InGa2Al3Sb6 in P3m1; vdW-DF3-opt2; calculated bandgap 0.0 eV
ZnRbSb in P$\bar{6}$m2, fixed RbZnAs cell; HSE; calculated bandgap 0.9 eV